compound  space group  functional  remark  result
GaScSeTe2  R-3m  r2SCAN+rVV10+SOC  doubtful: it includes the strain energy of another functional's geometry  formation energy -0.89 eV atom⁻¹
Zn3Mg2S2Te3  No. 44  HSE  -  calculated band gap 1.90 eV
AlPd2Y  No. 194  vdW-DF  -  electronic DOS in a window of about ±0.2 eV centered on the Fermi energy 0.545 states/eV per atom
SiCN2  No. 31  PET-OMat-S (machine-learned potential)  -  bulk modulus K 238 GPa